Computed values

[HSE06] hexagonal MnFeSi (P6̄2m): DOS near EF (about ±0.4 eV) = 0.245 states/eV per atom, DOS spin polarization near EF = -46.79 %, maximum atom-resolved spin moment = 3.561 Bohr magnetons
[r²SCAN] triclinic La₄RuGa₂ (P1), neutral Ru-on-La antisite (Ru_{La}) (site 4 of 8), 28-site supercell (remark: doubtful: a reported test of magnetic order or of stability may not show what is said of it): DOS near EF (about ±0.4 eV) = 0.789 states/eV per atom
[GGA-PBEsol] fcc Fe (Fm-3m), Cd substituting for Fe, 1 in 27 (remark: doubtful): DOS near EF (about ±0.4 eV) = 1.360 states/eV per atom, DOS spin polarization near EF = 2.40 %, total magnetic moment per cell = 8.005 Bohr magnetons, maximum atom-resolved spin moment = 1.340 Bohr magnetons
[TM] trigonal Sr₃TaAl₂O₉ (P3̄m1), Ge incorporated on the Al sublattice (Ge_{Al}), 1 out of 6: DOS near EF (about ±0.4 eV) = 0.302 states/eV per atom
[r²SCAN+D3(BJ)-ATM] cubic Y₆In₂CO (Fm3̄m): DOS near EF (about ±0.4 eV) = 0.399 states/eV per atom
[HSE06] cubic PdAl₂ (Fm3̄m), Ru incorporated on the Al sublattice (Ru_{Al}), 1 out of 32 (remark: doubtful): DOS near EF (about ±0.4 eV) = 0.331 states/eV per atom
[HSE06] Co5In2Ni (Cm): DOS near EF (about ±0.4 eV) = 0.258 states/eV per atom, DOS spin polarization near EF = -23.59 %, maximum atom-resolved spin moment = 2.344 Bohr magnetons
[HISS] hexagonal Ba₃Ga₅ (P6₃/mmc), neutral Ga monovacancy (V_{Ga}) (4-fold site), 32-site supercell: DOS near EF (about ±0.4 eV) = 0.338 states/eV per atom
[LDA] monoclinic V₂PdAg (C2/m): DOS near EF (about ±0.4 eV) = 1.149 states/eV per atom
[r²SCAN+SOC] tetragonal ordered HfTa₀.₂₅Nb₀.₇₅N (I4mm): DOS near EF (about ±0.4 eV) = 0.458 states/eV per atom, energy of mixing ΔE_mix (reference states: HfNbN and HfTaN, both in space group P4/nmm) = 0.916 meV/atom
[GGA-PBEsol] tetragonal Ti₉ZnIn₂ (P4/mmm): DOS near EF (about ±0.4 eV) = 1.243 states/eV per atom
[MS-B86bl] trigonal RhCoNiAl₃ (P3m1), In incorporated on the Al sublattice (In_{Al}) (next to 6 Al, 3 Co, 2 Ni and 3 Rh), 16.7% In substitution: DOS near EF (about ±0.4 eV) = 0.331 states/eV per atom, DOS spin polarization near EF = 19.15 %, maximum atom-resolved spin moment = 1.189 Bohr magnetons
[r²SCAN] rhombohedral BaPtZnIn (R3m), Al incorporated on the Pt sublattice (Al_{Pt}), 1 out of 8: DOS near EF (about ±0.4 eV) = 0.517 states/eV per atom
[TASK] tetragonal NdGa₆ (P4/nbm): DOS near EF (about ±0.4 eV) = 0.435 states/eV per atom, DOS spin polarization near EF = 48.07 %, maximum atom-resolved spin moment = 3.232 Bohr magnetons
[optB88-vdW] MoAl5 (P6322), Mg substituting for Al (site 3 of 3), 1 in 40: DOS near EF (about ±0.4 eV) = 0.204 states/eV per atom
[GGA-PBEsol] tetragonal ScPd₆Sb (P4/mmm), neutral Sb-on-Sc antisite (Sb_{Sc}), 32-site supercell: DOS near EF (about ±0.4 eV) = 0.406 states/eV per atom